| formula | symmetry | functional | result |
|---|---|---|---|
| CoRhSc2Te2 | P-4m2 | r2SCAN meta-GGA | calculated band-gap energy 0.78 eV |
| In2LiNaTe8Zn4 | Pm | HSE06, with r2SCAN's spin-orbit correction | calculated photodiode band gap 1.77 eV |
| Al5Mg2Rh3 | R-3m | r2SCAN meta-GGA | average volume per atom 14.4 A^3/atom |
| Nb2O9V4 | P-3c1 | r2SCAN+U | average volume per atom 10.9 A^3/atom |